First-principles data

compound & symmetry & method & result \\
\hline
NbNi3Ge2 & P63/mmc & SOGGA & formation energy from the elements -0.46 eV/atom \\
IrMo₄Al₅ & P4/mmm & DFT-r2SCAN & volume 14.9 Å³/atom \\
SrLi₆Zn₄ & P6̄m2 & DFT-HSE06 & computed energy gap 0.00 eV \\
C₄Se₆ & P2₁/c & HSE06+D3(BJ) & computed energy gap 1.82 eV \\